Calculated properties

| formula | symmetry | theory | remark | result |
|---|---|---|---|---|
| NbRh3 | P63/mmc | DFT (r2SCAN) | not checked against measurements | PDOS_Nb-s(EF)/ΣPDOS(EF) 2 %; Nb p-state weight in the summed PDOS at EF 1 %; Nb-d fraction of the projected DOS at the Fermi energy 13 %; PDOS_Rh-s(EF)/ΣPDOS(EF) 5 %; Rh p-state weight in the summed PDOS at EF 4 %; Rh-d fraction of the projected DOS at the Fermi energy 75 % |
| CsCl-type RuSi | - | DFT (r2SCAN) | not checked against measurements | PDOS_Si-s(EF)/ΣPDOS(EF) 21 %; Si p-state weight in the summed PDOS at EF 22 %; Si-d fraction of the projected DOS at the Fermi energy 1 %; PDOS_Ru-s(EF)/ΣPDOS(EF) 2 %; Ru p-state weight in the summed PDOS at EF 9 %; Ru-d fraction of the projected DOS at the Fermi energy 45 % |
| V3B2 | P4/mbm | DFT (r2SCAN) | not checked against measurements | PDOS_V-s(EF)/ΣPDOS(EF) 2 %; V p-state weight in the summed PDOS at EF 4 %; V-d fraction of the projected DOS at the Fermi energy 86 %; B p-state weight in the summed PDOS at EF 7 % |
| LuNiC₂ | Amm2 | DFT (r2SCAN) | not checked against measurements; the lattice has imaginary phonons at 295 K in one or more functionals | C p-state weight in the summed PDOS at EF 28 % |
| Ni₂TaAl | Fm3̄m | DFT (r2SCAN) | not checked against measurements; the lattice has imaginary phonons at 295 K in one or more functionals | Ni-d fraction of the projected DOS at the Fermi energy 51 % |
| CaZn5 | P6/mmm | DFT (r2SCAN) | not checked against measurements | PDOS_Ca-s(EF)/ΣPDOS(EF) 5 %; Ca p-state weight in the summed PDOS at EF 3 %; Ca-d fraction of the projected DOS at the Fermi energy 17 %; PDOS_Zn-s(EF)/ΣPDOS(EF) 14 %; Zn p-state weight in the summed PDOS at EF 58 %; Zn-d fraction of the projected DOS at the Fermi energy 2 % |
| YCu₂Si₂ | I4/mmm | DFT (r2SCAN) | not checked against measurements | PDOS_Y-s(EF)/ΣPDOS(EF) 1 %; Y p-state weight in the summed PDOS at EF 1 %; Y-d fraction of the projected DOS at the Fermi energy 32 %; PDOS_Si-s(EF)/ΣPDOS(EF) 3 %; Si p-state weight in the summed PDOS at EF 39 %; Si-d fraction of the projected DOS at the Fermi energy 1 % |
| YMgCu4 | F-43m | DFT (r2SCAN) | not checked against measurements | Cu p-state weight in the summed PDOS at EF 21 %; Cu-d fraction of the projected DOS at the Fermi energy 19 % |